H-terminated Si(001)-(2×1), reaction SiHCl(g) + H* → SiH2Cl* (insertion in a surface bond) at a surface Si atom, surface supercell of 2.36 nm² | r2SCAN+rVV10 | R(Si-Si) in the transition-state geometry, new bond 2.35 Å | TS distance between the Si and H atoms that become bonded 1.66 Å | d(Si–H) at the TS (bond cleaved) 1.80 Å | lower bound on the magnitude of the imaginary frequency at the transition state 373 cm^-1